{"compound": "lead tin oxide PbSnO₂", "space_group": "P4mm", "system": "freestanding sheet, 2 layers", "method": "DFT-LDA", "remark": "doubtful", "electron affinity [eV]": 2.4}
{"compound": "strontium gold silicide SrAuSi₃", "space_group": "I4mm", "system": "(100)-oriented surface, 4.4 Å film", "method": "BLYP", "remark": "doubtful: it includes the strain energy of another functional's geometry", "surface energy [J/m2]": 0.3}
{"compound": "Li4NH", "space_group": "I41/a", "system": "(001) surface, 4.9 Å film", "method": "GGA-PBEsol", "ionization energy [eV]": 2.6}
{"compound": "CSi3", "space_group": "P3m1", "system": "(11-20) surface, 8.4 Å film", "method": "GGA-PBEsol", "electron affinity [eV]": 4.6}
{"compound": "tungsten sulfide selenide", "space_group": "C2/m", "system": "freestanding sheet, 1 layer", "method": "r²SCAN+D3(BJ)", "cleavage energy [J/m2]": 0.4}
{"compound": "sodium palladium carbide Na₂PdC₂", "space_group": "P3̄m1", "system": "B atom occupying a C lattice site, under -1.2% of biaxial strain in the (0001) plane (on the ordered crystal's own axes), 16.7% B", "method": "BLYP", "remark": "doubtful", "net spin moment of the cell [μB]": 0.239, "largest spin moment on one atom [μB]": 0.052}
{"compound": "Si₂CGe", "space_group": "P3m1", "system": "B atom occupying a C lattice site (site 3 of 4), 1 in 12", "method": "rev-vdW-DF2", "remark": "doubtful: it includes the strain energy of another functional's geometry", "substitution energy [eV]": -1.2}
{"compound": "(112̄0)-oriented ordered HgS₀.₅Te₀.₅ surface", "space_group": "P3m1", "system": "8.8 Å film", "method": "MACE-MPA-0 (machine-learned potential)", "surface energy [J/m2]": 0.0}
{"compound": "trimagnesium diarsenide", "space_group": "Pn3̄m", "method": "GGA-PBE", "hole mass (harmonic mean over directions) [m_e]": 0.504}
{"compound": "ordered Sb₂Se₀.₅Te₂.₅", "space_group": "P1", "system": "neutral antisite Te on the Sb sublattice (site 3 of 4), 30-atom cell", "method": "GGA-PBE", "mean outward shift of the defect site's first shell of neighbours [Å]": 0.053, "largest shift of a host atom [Å]": 0.391}
{"compound": "platinum ditelluride", "space_group": "P3̄m1", "system": "neutral Te self-interstitial, 27-atom cell", "method": "r²SCAN", "largest shift of a host atom [Å]": 2.231}
{"compound": "SnGeSSe", "space_group": "Pm", "system": "freestanding sheet, 1 layer", "method": "GLLB-SC", "computed smallest direct gap [eV]": 2.357}
{"compound": "magnesium cobalt fluoride MgCoF₄", "space_group": "Cmmm", "system": "(010)-oriented surface, 6.6 Å film", "method": "CHGNet 0.3.0 (machine-learned potential)", "surface energy [J/m2]": 0.4}
{"compound": "lithium scandium telluride LiScTe₂", "space_group": "R3m", "method": "HSE", "computed smallest direct gap [eV]": 2.688}
{"compound": "W6Mo", "space_group": "R-3", "method": "EAM (force field)", "lowest optical phonon at the zone centre (negative if imaginary) [cm⁻¹]": 126.7}
{"compound": "MoSeTe", "space_group": "P63mc", "system": "sheet, 2 layers", "method": "GGA-PBE", "remark": "doubtful", "ionization energy [eV]": 5.5}
{"compound": "ordered Ge₀.₂₅Si₀.₇₅O₂", "space_group": "Cmmm", "system": "In atom occupying a Si lattice site (site 2 of 2), 1 in 6", "method": "GGA-PBE", "computed widest gap near the Fermi level [eV]": 2.836, "computed gap between filled and empty levels [eV]": 0.000}
{"compound": "Ge₂SbAlTe₅", "space_group": "P3m1", "system": "Zn atom occupying an Al lattice site, 1 in 4", "method": "rev-vdW-DF2", "remark": "doubtful: it includes the strain energy of another functional's geometry", "substitution energy [eV]": 0.5}
{"compound": "Ge7Si5", "space_group": "P3m1", "system": "Bi substituting for Si (site 4 of 5), 1 in 15", "method": "GGA-PBE", "remark": "doubtful", "net spin moment of the cell [μB]": 0.335, "largest spin moment on one atom [μB]": 0.013}
{"compound": "L10 PtPd", "method": "EAM (force field)", "volume [Å³/atom]": 15}
{"compound": "lutetium titanium nitride LuTiN₂", "space_group": "P4/mmm", "method": "GGA-PBEsol", "elastic constant C13 [GPa]": 96.69, "elastic constant C33 [GPa]": 526.3, "elastic constant C44 [GPa]": 165.7, "Poisson's ratio (Hill average)": 0.199, "longitudinal speed of sound in a polycrystal [km/s]": 7.116, "transverse speed of sound in a polycrystal [km/s]": 4.362}
{"compound": "TiCuSb", "space_group": "P63/mmc", "system": "Zr substituting for Ti, 1 in 12", "method": "PET-MAD-S 1.6 (machine-learned potential)", "substitution energy [eV]": -0.5}
{"compound": "GeBi2Te4", "space_group": "R-3m", "system": "sheet, 1 layer", "method": "HSE03", "computed smallest direct gap [eV]": 1.372, "expt.": "bulk GeBi2Te4 (R-3m): band gap = 0.18 eV"}
{"compound": "indium gallium aluminum arsenide In₂GaAlAs₄", "space_group": "Cm", "system": "(010)-oriented surface, 10.5 Å film", "method": "GGA-PBE", "ionization energy [eV]": 5.0}